CdSnO3 (R3c); GGA-PBE (remark: doubtful: it includes the strain energy of another functional's geometry); formation enthalpy: -1.38 eV/atom
TaNb4N5 (R-3m); GGA-PBEsol; formation enthalpy: -1.19 eV/atom
Ir4GeSi3 (Pm); PET-OMat-S (machine-learned potential); formation enthalpy: -0.59 eV/atom
MoGa4 (Immm); WC (remark: doubtful: it includes the strain energy of another functional's geometry); formation enthalpy: 0.09 eV/atom